DFT results

Task: estimate the LAK on r²SCAN geometries result for a Zn atom (neighbours O at 1.88, 1.91 and 2.20 Å; nearest metal Ga at 2.74 Å; 4.56 Å from the defect) at an O vacancy holding one H (charge 0; as H on metal; the missing O was bonded to 3 Ga; nearest metals Ga at 1.9 Å, Ga at 1.9 Å, Ga at 2.5 Å, Ga at 3.3 Å and Ga at 3.3 Å) in amorphous In-Ga-Zn-O (In:Ga:Zn = 1:3:2) (remark: a learned potential made the glass; this form is never the stable one in HSE06).
Answer: integrated s spin density within the atom's PAW sphere 0.038 electrons, atomic p spin population (PAW sphere) 0.045 electrons and atomic d spin population ρd within the PAW radius 0.016 electrons

Q: What does LAK on r²SCAN geometries give for an O atom (neighbours Zn at 1.90 Å (which has 3 O), Zn at 1.96 Å (4 O), In at 2.06 Å (3 O); 4.19 Å from the defect) at an O vacancy holding one H (charge 0; as H on metal; the missing O was bonded to 2 In and 1 Zn; nearest metals Zn at 1.7 Å, In at 2.3 Å, In at 2.4 Å, Ga at 3.2 Å and Ga at 3.7 Å) in amorphous InGaZnO4 of low density (4.75 g/cm³) (remark: a learned potential made the glass; this form is never the stable one in HSE06)?
A: The integrated s spin density within the atom's PAW sphere is 0.009 electrons and the atomic p spin population (PAW sphere) is 0.094 electrons.

Task: estimate the r²SCAN result for a Zn atom (neighbours O at 1.89, 1.90, 1.93 and 2.10 Å; nearest metal Ga at 3.06 Å; 4.76 Å from the defect) at an O vacancy (charge +1; the missing O was bonded to 1 In, 1 Ga and 1 Zn; nearest metals In at 1.9 Å, Zn at 2.0 Å, Ga at 2.6 Å, Ga at 3.7 Å and Ga at 3.9 Å) in amorphous In-Ga-Zn-O (In:Ga:Zn = 1:2:1) (remark: a learned potential made the glass; this form is never the stable one in HSE06).
Answer: integrated s spin density within the atom's PAW sphere 0.001 electrons, atomic p spin population (PAW sphere) 0.002 electrons and atomic d spin population ρd within the PAW radius 0.003 electrons

Q: What does HSE06 on r²SCAN geometries give for an In atom (neighbours O at 2.07, 2.08, 2.15 and 2.18 Å; nearest metal In at 3.16 Å; 1.89 Å from the defect) with the most spin in its sphere at an O vacancy holding one H (charge 0; as H on metal; the missing O was bonded to 3 In and 1 Ga; nearest metals In at 1.8 Å, In at 1.9 Å, In at 2.5 Å, In at 3.3 Å and In at 3.4 Å) in amorphous In-Ga-Zn-O (In:Ga:Zn = 4:1:1) (remark: a learned potential made the glass; it may ionize in a larger cell; this form is never the stable one in HSE06)?
A: The integrated s spin density within the atom's PAW sphere is 0.066 electrons, the atomic p spin population (PAW sphere) is 0.049 electrons and the atomic d spin population ρd within the PAW radius is 0.012 electrons.

Task: estimate the HSE06 on r²SCAN geometries result for a Ga atom (neighbours O at 1.82, 1.82, 1.89 and 1.92 Å; nearest metal Ga at 2.87 Å; 3.89 Å from the defect) at an O vacancy (charge +1; the missing O was bonded to 3 Ga; nearest metals Ga at 1.9 Å, Ga at 2.0 Å, Ga at 2.2 Å, Ga at 3.1 Å and Ga at 3.3 Å) in amorphous Ga2O3 (remark: a learned potential made the glass; this form is never the stable one in HSE06).
Answer: integrated s spin density within the atom's PAW sphere 0.003 electrons, atomic p spin population (PAW sphere) 0.003 electrons and atomic d spin population ρd within the PAW radius 0.001 electrons

Task: estimate the HSE06 on r²SCAN geometries result for a Zn atom (neighbours O at 1.90, 2.01, 2.02 and 2.05 Å; nearest metal In at 2.97 Å; 4.91 Å from the defect) at an O vacancy (charge +1; the missing O was bonded to 1 In and 3 Zn; nearest metals In at 1.7 Å, Zn at 2.2 Å, Zn at 2.4 Å, Zn at 2.9 Å and Zn at 3.3 Å) in In-Zn-O in the amorphous phase (In:Zn at. ratio 1:1) (remark: a learned potential made the glass; it may ionize in a larger cell; this form is never the stable one in HSE06).
Answer: integrated s spin density within the atom's PAW sphere 0.002 electrons, atomic p spin population (PAW sphere) 0.002 electrons and atomic d spin population ρd within the PAW radius 0.001 electrons

Q: What does LAK on r²SCAN geometries give for an O atom (neighbours Ga at 1.86 Å (which has 4 O), In at 2.12 Å (5 O), In at 2.28 Å (6 O), In at 2.56 Å (6 O); 2.75 Å from the defect) at an O vacancy (charge +1; the missing O was bonded to 2 In and 2 Ga; nearest metals Ga at 2.1 Å, In at 2.2 Å, In at 2.2 Å, Ga at 2.6 Å and Ga at 3.1 Å) in amorphous In-Ga oxide (In:Ga = 1:5) (remark: a learned potential made the glass; this form is never the stable one in HSE06)?
A: The integrated s spin density within the atom's PAW sphere is 0.009 electrons and the atomic p spin population (PAW sphere) is 0.044 electrons.

Q: What does HSE06 on r²SCAN geometries give for a Zn atom (neighbours O at 1.90, 1.98 and 1.99 Å; nearest metal Zn at 2.91 Å; 1.93 Å from the defect) with the most spin in its sphere at an O vacancy (charge +1; the missing O was bonded to 1 Ga and 2 Zn; nearest metals Ga at 1.6 Å, Zn at 1.9 Å, Zn at 1.9 Å, Zn at 3.4 Å and Zn at 3.5 Å) in Ga-Zn-O in the amorphous phase (Ga:Zn at. ratio 1:1) (remark: a learned potential made the glass; this form is never the stable one in HSE06)?
A: The integrated s spin density within the atom's PAW sphere is 0.056 electrons, the atomic p spin population (PAW sphere) is 0.053 electrons and the atomic d spin population ρd within the PAW radius is 0.005 electrons.

Q: What does r²SCAN give for a Ga atom (neighbours O at 1.82, 1.89, 1.89, 2.04 and 2.09 Å; nearest metal Zn at 2.84 Å; 2.35 Å from the defect) at interstitial H (charge 0; as H on metal; nearest metals Zn at 1.8 Å, Zn at 2.1 Å, Ga at 2.4 Å, Zn at 2.4 Å and Zn at 2.9 Å) in amorphous In-Ga-Zn-O (In:Ga:Zn = 1:1:4) (remark: a learned potential made the glass; this form is never the stable one in HSE06)?
A: The integrated s spin density within the atom's PAW sphere is -0.003 electrons, the atomic p spin population (PAW sphere) is -0.004 electrons and the atomic d spin population ρd within the PAW radius is 0.000 electrons.

Task: estimate the LAK on r²SCAN geometries result for a Ga atom (neighbours O at 1.85, 1.85, 1.86, 1.89 and 2.29 Å; nearest metal Ga at 3.00 Å; 3.01 Å from the defect) at interstitial H (charge 0; as H on metal; nearest metals Ga at 2.0 Å, Ga at 2.4 Å, Ga at 2.9 Å, Ga at 3.0 Å and Ga at 3.0 Å) in Ga-Zn-O in the amorphous phase (Ga:Zn at. ratio 5:1) (remark: a learned potential made the glass; this form is never the stable one in HSE06).
Answer: integrated s spin density within the atom's PAW sphere -0.001 electrons, atomic p spin population (PAW sphere) -0.001 electrons and atomic d spin population ρd within the PAW radius 0.001 electrons

Task: estimate the r²SCAN result for an O atom (neighbours Ga at 1.98 Å (which has 5 O), Ga at 2.03 Å (4 O), In at 2.23 Å (7 O), In at 2.27 Å (5 O); 2.59 Å from the defect) at an O vacancy (charge +1; the missing O was bonded to 3 Ga; nearest metals Ga at 1.8 Å, Ga at 2.0 Å, Ga at 2.2 Å, In at 3.3 Å and Ga at 3.4 Å) in In-Ga-O in the amorphous phase (In:Ga at. ratio 1:2) (remark: a learned potential made the glass; this form is never the stable one in HSE06).
Answer: integrated s spin density within the atom's PAW sphere 0.007 electrons and atomic p spin population (PAW sphere) 0.071 electrons

Q: What does LAK on r²SCAN geometries give for a Zn atom (neighbours O at 1.95, 2.01, 2.05 and 2.26 Å; nearest metal Ga at 2.81 Å; 1.78 Å from the defect) at an O vacancy (charge +1; the missing O was bonded to 2 Ga and 1 Zn; nearest metals Zn at 1.8 Å, Ga at 1.8 Å, Ga at 2.3 Å, Zn at 3.5 Å and In at 3.6 Å) in amorphous In-Ga-Zn-O (In:Ga:Zn = 1:4:1) (remark: a learned potential made the glass; this form is never the stable one in HSE06)?
A: The integrated s spin density within the atom's PAW sphere is 0.033 electrons, the atomic p spin population (PAW sphere) is 0.043 electrons and the atomic d spin population ρd within the PAW radius is 0.017 electrons.

Task: estimate the HSE06 on r²SCAN geometries result for an H atom (neighbours Ga at 1.66 Å (which has 3 O), In at 1.96 Å (5 O); nearest O at 2.71 and 2.72 Å) at an O vacancy holding one H (charge 0; as H on metal; the missing O was bonded to 2 In and 2 Ga; nearest metals Ga at 2.0 Å, In at 2.3 Å, Ga at 2.4 Å, In at 2.4 Å and Ga at 3.4 Å) in In-Ga-O in the amorphous phase (In:Ga at. ratio 3:1) (remark: a learned potential made the glass; it may ionize in a larger cell; this form is never the stable one in HSE06).
Answer: integrated s spin density within the atom's PAW sphere 0.000 electrons

Task: estimate the LAK on r²SCAN geometries result for an In atom (neighbours O at 2.13, 2.16, 2.16, 2.19, 2.22 and 2.27 Å; nearest metal In at 3.08 Å; 3.82 Å from the defect) at an O vacancy (charge +1; the missing O was bonded to 2 In and 2 Zn; nearest metals Zn at 2.2 Å, In at 2.2 Å, In at 2.3 Å, Zn at 2.5 Å and Zn at 3.5 Å) in amorphous In-Ga-Zn-O (In:Ga:Zn = 2:1:1) (remark: a learned potential made the glass; it may ionize in a larger cell; this form is never the stable one in HSE06).
Answer: integrated s spin density within the atom's PAW sphere 0.003 electrons, atomic p spin population (PAW sphere) -0.001 electrons and atomic d spin population ρd within the PAW radius 0.000 electrons

Q: What does HSE06 on r²SCAN geometries give for an O atom (neighbours In at 2.06 Å (which has 3 O), In at 2.14 Å (6 O), In at 2.18 Å (6 O); 3.71 Å from the defect) at an O vacancy (charge +1; the missing O was bonded to 4 In; nearest metals In at 2.1 Å, In at 2.2 Å, In at 2.3 Å, In at 2.7 Å and Ga at 3.6 Å) in amorphous In-Ga oxide (In:Ga = 2:1) (remark: a learned potential made the glass; this form is never the stable one in HSE06)?
A: The integrated s spin density within the atom's PAW sphere is 0.003 electrons and the atomic p spin population (PAW sphere) is 0.053 electrons.

Q: What does LAK on r²SCAN geometries give for an In atom (neighbours O at 2.16, 2.20, 2.21 and 2.21 Å; nearest metal Zn at 3.07 Å; 1.97 Å from the defect) with the most spin in its sphere at an O vacancy (charge +1; the missing O was bonded to 3 In and 1 Zn; nearest metals In at 2.0 Å, Zn at 2.1 Å, In at 2.2 Å, In at 2.6 Å and Zn at 3.6 Å) in amorphous In-Ga-Zn-O (In:Ga:Zn = 2:1:2) (remark: a learned potential made the glass; this form is never the stable one in HSE06)?
A: The integrated s spin density within the atom's PAW sphere is 0.124 electrons, the atomic p spin population (PAW sphere) is 0.096 electrons and the atomic d spin population ρd within the PAW radius is -0.001 electrons.

Task: estimate the r²SCAN result for an O atom (neighbours In at 2.13 Å (which has 6 O), In at 2.13 Å (4 O), In at 2.14 Å (6 O), In at 2.31 Å (6 O); 3.58 Å from the defect) at an O vacancy (charge +1; the missing O was bonded to 4 In; nearest metals In at 2.0 Å, In at 2.3 Å, In at 2.4 Å, In at 2.8 Å and Zn at 3.7 Å) in In-Zn-O in the amorphous phase (In:Zn at. ratio 2:1) (remark: a learned potential made the glass; the structure isn't a minimum in HSE06; it may ionize in a larger cell; this form is never the stable one in HSE06).
Answer: integrated s spin density within the atom's PAW sphere 0.004 electrons and atomic p spin population (PAW sphere) 0.032 electrons

Q: What does r²SCAN give for an H atom (no metal; nearest O at 2.77 and 2.83 Å; H at 0.766 Å) at an O vacancy holding two H (charge +1; as H2; the missing O was bonded to 2 In, 1 Ga and 1 Zn; nearest metals Ga at 2.0 Å, Zn at 2.6 Å, In at 2.8 Å, In at 3.1 Å and In at 3.6 Å) in amorphous In-Ga-Zn-O (In:Ga:Zn = 3:2:1) (remark: a learned potential made the glass; it may ionize in a larger cell; this form is never the stable one in HSE06)?
A: The integrated s spin density within the atom's PAW sphere is -0.006 electrons.

Task: estimate the HSE06 on r²SCAN geometries result for an O atom (neighbours In at 2.00 Å (which has 5 O), In at 2.04 Å (5 O), In at 2.09 Å (6 O); 2.96 Å from the defect) at an O vacancy (charge +1; the missing O was bonded to 3 In and 1 Zn; nearest metals Zn at 1.8 Å, In at 2.2 Å, In at 2.3 Å, In at 2.5 Å and In at 3.6 Å) in amorphous In-Ga-Zn-O (In:Ga:Zn = 5:1:3) (remark: a learned potential made the glass; it may ionize in a larger cell; this form is never the stable one in HSE06).
Answer: integrated s spin density within the atom's PAW sphere 0.005 electrons and atomic p spin population (PAW sphere) 0.042 electrons

Task: estimate the HSE06 on r²SCAN geometries result for a Zn atom (neighbours O at 1.98, 1.98, 1.99 and 2.06 Å; nearest metal Zn at 2.86 Å; 1.88 Å from the defect) at an O vacancy (charge +1; the missing O was bonded to 2 Ga and 2 Zn; nearest metals Ga at 1.8 Å, Zn at 1.9 Å, Ga at 2.4 Å, Zn at 2.4 Å and Ga at 3.5 Å) in amorphous In-Ga-Zn-O (In:Ga:Zn = 1:3:6) (remark: a learned potential made the glass; this form is never the stable one in HSE06).
Answer: integrated s spin density within the atom's PAW sphere 0.003 electrons, atomic p spin population (PAW sphere) 0.005 electrons and atomic d spin population ρd within the PAW radius 0.007 electrons

Task: estimate the LAK on r²SCAN geometries result for an In atom (neighbours O at 1.98, 2.04, 2.09 and 2.10 Å; nearest metal In at 3.06 Å; 2.56 Å from the defect) at an O vacancy (charge +1; the missing O was bonded to 4 In; nearest metals In at 2.1 Å, In at 2.2 Å, In at 2.6 Å, In at 2.6 Å and In at 3.7 Å) in amorphous In-Ga-Zn-O (In:Ga:Zn = 3:1:1) (remark: a learned potential made the glass; the structure isn't a minimum in HSE06; it may ionize in a larger cell; this form is never the stable one in HSE06).
Answer: integrated s spin density within the atom's PAW sphere 0.003 electrons, atomic p spin population (PAW sphere) -0.002 electrons and atomic d spin population ρd within the PAW radius 0.000 electrons

Task: estimate the HSE06 on r²SCAN geometries result for an O atom (neighbours Zn at 1.85 Å (which has 3 O), Ga at 1.88 Å (4 O), In at 2.27 Å (6 O); 3.18 Å from the defect) at an O vacancy (charge +1; the missing O was bonded to 1 In, 1 Ga and 2 Zn; nearest metals In at 1.6 Å, Zn at 2.3 Å, Zn at 2.5 Å, Ga at 2.7 Å and Zn at 3.5 Å) in amorphous In-Ga-Zn-O (In:Ga:Zn = 1:1:2) (remark: a learned potential made the glass; this form is never the stable one in HSE06).
Answer: integrated s spin density within the atom's PAW sphere 0.002 electrons and atomic p spin population (PAW sphere) 0.069 electrons

Q: What does r²SCAN give for an In atom (neighbours O at 2.10, 2.16, 2.19, 2.20 and 2.23 Å; nearest metal Zn at 2.95 Å; 2.63 Å from the defect) at an O vacancy holding one H (charge 0; as H on metal; the missing O was bonded to 1 In and 3 Zn; nearest metals In at 1.9 Å, Zn at 1.9 Å, In at 2.4 Å, In at 2.6 Å and Zn at 3.2 Å) in In-Zn-O in the amorphous phase (In:Zn at. ratio 1:2) (remark: a learned potential made the glass; it may ionize in a larger cell; this form is never the stable one in HSE06)?
A: The integrated s spin density within the atom's PAW sphere is 0.002 electrons, the atomic p spin population (PAW sphere) is 0.001 electrons and the atomic d spin population ρd within the PAW radius is 0.001 electrons.

Q: What does LAK on r²SCAN geometries give for an In atom (neighbours O at 2.11, 2.11, 2.11, 2.23, 2.26 and 2.30 Å; nearest metal Ga at 3.02 Å; 5.13 Å from the defect) at an O vacancy (charge +1; the missing O was bonded to 2 In and 1 Ga; nearest metals Ga at 2.0 Å, In at 2.3 Å, In at 2.7 Å, Zn at 3.6 Å and Ga at 3.8 Å) in amorphous In-Ga-Zn oxide (In:Ga:Zn = 10:1:1) (remark: a learned potential made the glass; this form is never the stable one in HSE06)?
A: The integrated s spin density within the atom's PAW sphere is 0.002 electrons, the atomic p spin population (PAW sphere) is 0.002 electrons and the atomic d spin population ρd within the PAW radius is 0.001 electrons.

Q: What does LAK on r²SCAN geometries give for a Ga atom (neighbours O at 1.81, 1.86 and 1.87 Å; nearest metal Ga at 2.88 Å; 1.9 Å from the defect) at an O vacancy (charge +1; the missing O was bonded to 3 Ga; nearest metals Ga at 1.6 Å, Ga at 1.9 Å, Ga at 2.4 Å, Zn at 3.5 Å and Zn at 3.7 Å) in Ga-Zn-O in the amorphous phase (Ga:Zn at. ratio 1:2) (remark: a learned potential made the glass; this form is never the stable one in HSE06)?
A: The integrated s spin density within the atom's PAW sphere is 0.044 electrons, the atomic p spin population (PAW sphere) is 0.073 electrons and the atomic d spin population ρd within the PAW radius is 0.013 electrons.

Q: What does r²SCAN give for an In atom (neighbours O at 2.02, 2.05, 2.17, 2.28 and 2.49 Å; nearest metal Ga at 3.18 Å; 1.97 Å from the defect) at an O vacancy (charge +1; the missing O was bonded to 3 In; nearest metals In at 2.0 Å, In at 2.1 Å, In at 2.5 Å, Ga at 3.4 Å and In at 3.4 Å) in In-Ga-O in the amorphous phase (In:Ga at. ratio 1:1) (remark: a learned potential made the glass; this form is never the stable one in HSE06)?
A: The integrated s spin density within the atom's PAW sphere is 0.018 electrons, the atomic p spin population (PAW sphere) is 0.023 electrons and the atomic d spin population ρd within the PAW radius is 0.013 electrons.

Task: estimate the LAK on r²SCAN geometries result for an O atom (neighbours Ga at 1.85 Å (which has 4 O), Zn at 1.97 Å (4 O), Zn at 2.00 Å (3 O), Zn at 2.41 Å (5 O); 3.09 Å from the defect) at an O vacancy (charge +1; the missing O was bonded to 4 Zn; nearest metals Zn at 1.5 Å, Zn at 2.0 Å, Zn at 2.0 Å, Zn at 2.9 Å and Zn at 3.5 Å) in Ga-Zn-O in the amorphous phase (Ga:Zn at. ratio 1:5) (remark: a learned potential made the glass; this form is never the stable one in HSE06).
Answer: integrated s spin density within the atom's PAW sphere 0.002 electrons and atomic p spin population (PAW sphere) 0.037 electrons

Q: What does r²SCAN give for an In atom (neighbours O at 2.10, 2.13, 2.15, 2.20 and 2.33 Å; nearest metal Ga at 3.14 Å; 2.56 Å from the defect) at an O vacancy (charge +1; the missing O was bonded to 2 In and 1 Ga; nearest metals Ga at 1.6 Å, In at 2.5 Å, In at 2.6 Å, Zn at 2.9 Å and Ga at 2.9 Å) in amorphous In-Ga-Zn-O (In:Ga:Zn = 2:3:1) (remark: a learned potential made the glass; this form is never the stable one in HSE06)?
A: The integrated s spin density within the atom's PAW sphere is 0.020 electrons, the atomic p spin population (PAW sphere) is 0.019 electrons and the atomic d spin population ρd within the PAW radius is 0.010 electrons.

Q: What does HSE06 on r²SCAN geometries give for an O atom (neighbours Zn at 1.91 Å (which has 3 O), Zn at 1.98 Å (4 O), Zn at 1.98 Å (4 O), Zn at 2.07 Å (4 O); 3.52 Å from the defect) at an O vacancy (charge +1; the missing O was bonded to 1 In and 2 Zn; nearest metals Zn at 1.9 Å, Zn at 1.9 Å, In at 2.3 Å, Zn at 2.8 Å and Zn at 3.1 Å) in amorphous In-Ga-Zn-O (In:Ga:Zn = 5:1:6) (remark: a learned potential made the glass; it may ionize in a larger cell; this form is never the stable one in HSE06)?
A: The integrated s spin density within the atom's PAW sphere is 0.003 electrons and the atomic p spin population (PAW sphere) is 0.029 electrons.

Q: What does HSE06 on r²SCAN geometries give for an H atom (neighbours Zn at 1.68 Å (which has 4 O), Zn at 2.00 Å (5 O), Zn at 2.24 Å (4 O); nearest O at 2.14 and 2.21 Å) with the most spin in its sphere at interstitial H (charge 0; as H on metal; nearest metals Zn at 1.7 Å, Zn at 2.0 Å, Zn at 2.2 Å, Zn at 2.7 Å and Zn at 2.8 Å) in amorphous In-Zn oxide (In:Zn = 1:3) (remark: a learned potential made the glass; the structure isn't a minimum in HSE06; this form is never the stable one in HSE06)?
A: The integrated s spin density within the atom's PAW sphere is 0.236 electrons.